1. 0.25 ML O(hcp)/Ru(0001)-(2×2), surface Ru atom (bonded to 9 Ru, and to N of the adsorbate; 1.1 Å below the adsorbate-free surface's top heavy atom) beside reacted SiH2(NMe2)2 (split into C4H12N2Si (on O and Ru) and 2 × H (on Ru)), areal coverage of 0.99 per square nanometer: r²SCAN+rVV10 (remark: other products may be lower) shortest Ru–Ru bond 2.57 angstrom, longest Ru–Ru bond 2.80 angstrom, interatomic distance of the Ru-N bond (substrate to adsorbate) 2.24 angstrom